Q: What does r²SCAN+rVV10 give for C14H14N4O4Zn in Cc?
A: The C46 is 1.3 GPa.

Q: What does r2SCAN meta-GGA give for TaRh₂ in Pnma?
A: The plasma frequency is 2.68 eV, the Fermi-surface rms average of v_F is 3.09 ×10⁵ m/s, the ρ_0 × λ is 23.7 ×10⁻¹⁶ Ω m², the lowest free-carrier plasma energy is 2.47 eV, the Drude plasma energy (maximum over directions) is 2.96 eV and the ρ_0λ along the best axis is 18.6 ×10⁻¹⁶ Ω m².

Q: What does r2SCAN meta-GGA give for LiGdS₂ in R-3m?
A: The nearest-neighbour Li–S distance is 2.75 Å and the nearest-neighbour Gd–S distance is 2.76 Å.

Task: estimate the r²SCAN shifted to the HSE06 gap result for Li2BiPuS4 in P2/m.
Answer: refractive index along a* (λ = 589 nm) 2.63, refractive index n_c at 589 nm 2.77 and index of refraction for b-polarized light (589 nm) 2.84

Q: What does r²SCAN + SOC give for CsRbIn₂Cl₄ in P2/m?
A: The r²SCAN energy gap with spin-orbit interaction is 2.75 eV.

Task: estimate the r²SCAN+U shifted to the HSE06 gap result for MgMn₃CrO₈ in C2/m.
Answer: zero-frequency electronic refractive index 2.23, electronic contribution to the dielectric constant 4.98, n(589 nm) 2.35, Δn (long-wavelength limit) 0.210, optical anisotropy Δn (589 nm) 0.234 and optical absorption edge at 1 μm⁻¹ (direct transitions only) 2.42 eV

Q: What does r2SCAN meta-GGA give for Sc₃Hf₃FeAs₂ in P-62m?
A: The total magnetic moment per atom is 0.4 μ_B/atom.

Q: What does r2SCAN meta-GGA give for BaGa4O7 in C2/c?
A: The electron effective mass for density of states calculations is 0.38 mₑ, the effective density of states in the conduction band at room temperature is 5.8e+18 cm⁻³, the energy difference between the first and second conduction bands is 2.39 eV, the hole effective mass is 2.5 mₑ, the hole DOS effective mass is 8.1 mₑ and the valence band effective density of states N_v at room temperature is 5.8e+20 cm⁻³.

Task: estimate the r²SCAN+U result for Fr4PuO5 in I4.
Answer: E_above_hull 8 meV atom⁻¹ and density 7.79 g cm⁻³

Q: What does r2SCAN meta-GGA give for FeCrN₂ in I-42d?
A: The volume-normalized absorption cross section of a small nanosphere in water (400–700 nm) is 14 μm²/μm³ and the volume-normalized absorption cross section of a small nanosphere in water (700–1350 nm) is 8.4 μm²/μm³.

Q: What does GW (G₀W₀@r²SCAN) give for wurtzite BeSe in P63mc?
A: The computed E_g^dir is 5.71 eV, the spectral weight of the quasiparticle peak at the VBM is 0.81, the renormalisation factor Z at the conduction-band minimum is 0.83, the computed SOC-corrected band gap is 4.70 eV and the computed SOC-corrected minimum direct gap is 5.57 eV.
Measurements on BeSe (adamantine, F-43m) find a band gap of 4.3 eV (300 K). Measurements on BeSe (zincblende, F-43m) find a smallest direct gap of 5.5 eV (direct gap at zone centre).

Q: What does r2SCAN meta-GGA give for CaIrCuGe₂ in I-4m2?
A: The bulk modulus is 105 GPa.

Q: What does r2SCAN meta-GGA give for K3Gd(PO4)2 in P21/m?
A: The bulk modulus is 60 GPa.

Task: estimate the r²SCAN+U result for trirutile-type LiV₂F₆.
Answer: absorptance averaged over the solar spectrum in the opaque limit 93 %, daylight transmittance of a 10 nm film 100 %, hyperbolic bandwidth 0.10 eV and interband ε_2 averaged over 800–2500 nm 0.68

Q: What does r2SCAN meta-GGA give for K₃PmTm₂O₆ in C2/m?
A: The m_e* is 0.71 mₑ.

Task: estimate the r2SCAN meta-GGA result for Ni₈Zn in I4/mmm.
Answer: imaginary part of the interband dielectric function at 0.5 eV 80, imaginary part of the interband dielectric function at 0.75 eV 44, imaginary part of the interband dielectric function at 1 eV 41, imaginary part of the interband dielectric function at 1.25 eV 35, imaginary part of the interband dielectric function at 1.5 eV 25 and imaginary part of the interband dielectric function at 2 eV 20